DFT results

According to r²SCAN+rVV10, Ba-doped monoclinic Hf0.25Zr0.75O2 (P21/c) with Ba on 3.12% of cation sites and charge-compensating vacancies on 1.56% of O sites (stress-free, one quasi-random Zr24Hf7BaO63 cell) has an average Bader charge of Ba of 1.54 e, an average Bader charge of Zr of 2.67 e, an average Bader charge of Hf of 2.72 e and an average Bader charge of O of -1.35 e. At the r²SCAN+rVV10 level, Ba-doped polar orthorhombic Hf0.5Zr0.5O2 (Pca2₁) with Ba on 6.25% of cation sites and charge-compensating vacancies on 3.12% of O sites ((001) film at 0% biaxial strain, one quasi-random Hf15Zr15Ba2O62 cell) shows an average Bader charge of Ba of 1.53 e, an average Bader charge of Hf of 2.72 e, an average Bader charge of Zr of 2.68 e and an average Bader charge of O of -1.35 e.